Within HSE06, TaIrRhAl [R3m] is found to have a V/N of 15 Å³/atom.